Simulation summary

At the r2SCAN+rVV10 level, the Fe4Pt3Pd2 (001) surface (C2/m) (7.7 Å thick film) shows a surface energy σ of 2.4 J m⁻².